Computed values

[r²SCAN] TmCuB5O10 [Ibam]: compression modulus = 140 GPa